Simulation summary

V(110) on Al2O3(11−20) (corundum structure); r²SCAN+rVV10; vertical distance across the interface: 1.51 Å